TaVMo (Imma), (010) surface / r²SCAN / surface formation energy 3.23 J/m2
(2 1 1)-oriented TiMnFe4 surface (F-43m, No. 216) / r²SCAN / surface formation energy 2.41 J/m2
(0 0 1)-oriented Ti6Al2N surface (I4/mmm, No. 139) / r²SCAN / surface formation energy 1.91 J/m2
Fe2Pt (I41/amd), (116) surface / r²SCAN / surface formation energy 1.96 J/m2
(1 1 6)-oriented AgCu2SbTe4 surface (I-4, No. 82) / r²SCAN+rVV10 / surface formation energy 0.44 J/m2
(1 1 1)-oriented ThHg2Sn surface (P4/mmm, No. 123) / r²SCAN / surface formation energy 0.79 J/m2
(0 0 1)-oriented NaLiS surface (P4/nmm, No. 129) / r²SCAN / surface formation energy 0.34 J/m2
(0 0 1)-oriented LaPt3Si surface (P4mm, No. 99) / r²SCAN / surface formation energy 1.35 J/m2
(0 1 1)-oriented P4Se5 surface (Pna21, No. 33) / r²SCAN+D4 / surface formation energy 0.12 J/m2
(0 0 1)-oriented Ca3Al2P4 surface (C2/c, No. 15) / r²SCAN / surface formation energy 0.80 J/m2
BaAl(BO3)F2 (P-62c), (10-10) surface / r²SCAN / surface formation energy 0.86 J/m2
(1 2 1)-oriented ThNi5P2 surface (Immm, No. 71), without spin polarization / PBEsol / surface formation energy 1.68 J/m2
(11-21)-oriented Hf6CoGa2 surface (P-62m, No. 189) / r²SCAN / surface formation energy 1.96 J/m2
(1 1 0)-oriented HfZrC surface (Imma, No. 74) / r²SCAN / surface formation energy 1.93 J/m2
(10-14)-oriented ordered Mg0.5Cd0.5O surface (R-3m, No. 166) / r²SCAN / surface formation energy 0.84 J/m2
(0 0 1)-oriented MnCo5Ga2 surface (P4/mmm, No. 123) / r²SCAN / surface formation energy 2.23 J/m2